First-principles data

| Compound | Symmetry | System | Method | Remark | Result |
|---|---|---|---|---|---|
| BiSb2 | P-3m1, #164 | - | r2SCAN+rVV10 | - | ΔHf 0.00 eV per atom |
| Hf2ZnB2 | Cmmm, #65 | - | DFT (r2SCAN) | - | average volume per atom 13.0 Å^3/atom |
| Sr2AlSbO6 | P-3m1, #164 | - | DFT (r2SCAN) | - | average volume per atom 12.2 Å^3/atom |
| Bi2TeO6 | P21/c | - | r2SCAN+D4 | - | frequency of the lowest-lying optic mode at the zone centre 33 1/cm; highest Γ-point phonon frequency including LO–TO splitting 797 1/cm; lowest principal static relative permittivity 21.82 |
| Li2ZnBr4 | Pmn21, #31 | - | TASK | - | computed TASK band gap indirectness (E_dir − Eg) 0.00 eV |
| YThSbP | R3m, #160 | - | PBEsol, quasi-harmonic to first order | - | average linear thermal expansion coefficient at 300 K (PBEsol) 8.2 ppm/K; mean linear CTE (300–1000 K, PBEsol) 8.7 ppm/K; thermodynamic Gruneisen parameter γth from PBEsol at T = 300 K 1.44 |
| NaSbSe2 | C2/c, #15 | - | DFT (r2SCAN) | without LO-TO splitting | highest Γ-point phonon frequency 204 1/cm |
| LiCdZn | Pnma | - | DFT (r2SCAN) | - | net magnetic moment μ 0.00 Bohr magnetons per atom |
| Li2MgBr4 | I-42m, #121 | - | DFT (r2SCAN) | - | high-frequency relative permittivity 2.74 |
| Li4Al3Ge3O12I sodalite | - | - | r2SCAN, for one domain at 0 K | - | magnitude of the longitudinal piezoelectric coefficient d33 along c 0.0 pC/N |
| LaCu6P2 | P4/mmm, #123 | - | DFT (r2SCAN) | - | ρ_calc 7.34 g/cm^3; energy relative to competing phases 28 meV/atom; cohesive energy Ec 4.23 eV per atom; electronic DOS g(EF) 0.37 per eV per atom |
| La2Ga2Br | P63/mmc | - | DFT (r2SCAN) | - | Drude plasma frequency calculated with r2SCAN 2.97 eV; electrical resistivity of a square nanowire 8 nm wide at 300 K (r2SCAN) 59.7 micro-ohm cm; r2SCAN electron-phonon resistivity at 77 K in the Ziman approximation 10.03 micro-ohm cm; phonon-limited temperature coefficient of resistivity α (r2SCAN, 300 K) 0.34 % per K; Drude relaxation time at 300 K (r2SCAN) 11.4 fs; ratio of the largest to the smallest principal resistivity calculated with r2SCAN 3.16 |
| HfZrSe3 | C2/m, #12 | - | r2SCAN, from the optical spectrum | - | free-carrier plasma energy 3.88 eV |
| BaB2Se4 | Cccm, #66 | - | DFT (r2SCAN) | - | average volume per atom 24.9 Å^3/atom |
| Li4Ca3(CO3)5 | R32 | - | DFT (r2SCAN) | - | net magnetic moment μ 0.00 Bohr magnetons per atom |
| RbKSn4 | F-43m, #216 | compare: mixture | LDA against the same mixture | - | LDA decomposition energy (compound minus competing-phase mixture) 7 meV/atom |